DFT results

a-SiO₂ (4.1 OH/nm²), reaction O-H* + HfCp(NMe2)3 → O-Hf(C5H5)(NMe2)2* + HNMe2 (HfCp(NMe2)3 = (cyclopentadienyl)tris(dimethylamido)hafnium) at a full inhibitor layer of acetic acid (bound by AcOH + OH* → C2H3O2* + H2O; 3.4 per nm²), less one molecule per cell,, 1.45 nm² periodic slab model / HSE06-D3(BJ)//r2SCAN+rVV10 (remark: not checked against measurements; from a constrained structure, not a true saddle; one patch of a glass that a learned potential made; the slab has a lower form) / apparent activation energy relative to the separated reactants: -0.36 eV / activation barrier relative to the adsorbed state: 0.61 eV / change in transition-state energy on inhibition, inhibited minus uninhibited, most favourable site on each surface: 1.31 eV